DFT-r2SCAN predicts that Zr5Ge2 in C2/c has a formation energy of -0.58 eV per atom. DFT-PBEsol gives the (20-23) surface of V2InN in P63/mmc a surface energy of 1.69 J/m². r2SCAN+U predicts that Sr16Co7SnTe8O48 in P-1 (remark: the magnetic order is undecided) has a magnetic moment of 0.04 μB per atom. DFT-HSE06 gives Mg4ZnSe5 in Cmc2_1 a theoretical least direct gap of 3.43 eV and a theoretical band gap with spin-orbit coupling of 3.31 eV. r2SCAN+U predicts that Bi16ZnNi7O48 in C2/m has a theoretical band gap of 0.00 eV. r2SCAN+rVV10 gives Ag2SiTe2Se in Imm2 a density of 5.75 g/cm³, an energy above competing phases of 109 meV/atom, a cohesive energy of 3.22 eV/atom and a states at Fermi level of 0.17 per eV per atom. DFT-r2SCAN gives ZrRhP in Pnma a formation energy of -1.39 eV per atom. the study of doping limits (r2SCAN, against HSE06's band edges) gives InGa2N3 in Cmc2_1 a n-type doping limit below the conduction-band bottom of -1.40 eV and a p-type doping limit above the valence-band top of 0.11 eV. RPA, on RPBE's structures predicts that a (101) slab of PdSnSe2 in Pmn2_1 (sites: 1) has an adsorption energy of O in the RPA of 1.32 eV. DFT-HSE06 predicts that Sc3RhO6 in R-3 has a formation energy of -3.04 eV per atom. r2SCAN+rVV10 gives Tl2Cu2Zr3Se8 in C2/m a volume of 24.3 Å³ per atom. DFT-r2SCAN predicts that AuInO2 in P6_3/mmc has a shear modulus of 36 GPa and a Young's modulus of 99 GPa. DFT-r2SCAN predicts that Ru2Ir2PtB5 in Imm2 has a volume of 10.6 Å³ per atom. DD-RSH-CAM with spin-orbit coupling gives HfS3 in P2_1/m a theoretical band gap of 2.24 eV. Measurements on it find an optical gap of 2.8 eV (ZrSe3 type, optical absorption). r2SCAN+U gives Li4Ni3Sn3Nb2O16 in Cm (remark: the crystal is unstable) an energy to give off O2 of 4.18 eV per molecule. DFT-r2SCAN predicts that Co16InSi15 in Fm-3m has a formation energy of -0.28 eV per atom.